Computed values

amorphous In-Ga-Zn oxide (In:Ga:Zn = 1:4:1), Ga atom (with a share of the trapped electrons; neighbours O at 1.87, 1.94 and 1.95 Å; nearest metal Ga at 2.46 Å; 1.35 Å from the defect) at an O vacancy (charge 0; the missing O was bonded to 3 Ga; nearest metals Ga at 1.4 Å, Ga at 1.7 Å, Ga at 2.0 Å, Ga at 3.3 Å and Ga at 3.7 Å) by r²SCAN (remark: not checked against measurements; a learned potential made the glass; includes a lasting rearrangement of the glass; with the core hole its sign may differ) -> Ga 1s binding energy shift in the initial-state approximation, relative to the Ga mean in the pristine film 0.30 eV, Ga 1s binding energy shift without final-state effects, relative to the same atom in the absence of the defect 0.41 eV